First-principles data

one F atom replacing one O atom in amorphous In-Zn oxide (In:Zn atomic ratio 1:2), net charge +1, fluoride-type F, bonds Zn 1.95 Å / Zn 2.19 Å / In 2.20 Å by DFT-r2SCAN (remark: a learned potential made the glass) => wavenumber of the highest harmonic normal mode of the defect in a frozen host 407 cm^-1, Bader charge q_Bader of that F -0.79 e
O interstitial defect in a low-density amorphous InGaZnO₄ network (5.53 g cm⁻³), charge -2, as an oxide ion, with O bonded to Ga at 1.84 Å, Zn at 1.97 Å, In at 2.18 Å, Zn at 2.28 Å by DFT-r2SCAN (remark: a learned potential made the glass) => wavenumber of the highest harmonic normal mode of the defect in a frozen host 615 cm^-1, Bader charge q_Bader of that O -1.31 e